First-principles data

At the r2SCAN+rVV10 level, a C atom (bonded to H and 2 C; one of 4 alike) of intact adsorbed benzotriazole on bare, unpassivated (-111) surface of the monoclinic polymorph of HfO<sub>2</sub> (adsorbed at a surface density of 0.76 × 10¹⁴ per cm²) (remark: at best metastable, as a reacted form is lower) shows a bond length C-H of 1.08 Å, a shortest bond length C-C of 1.38 Å, a longest bond length C-C of 1.40 Å and a height above the adsorbate-free surface's top heavy atom of 2.1 Å.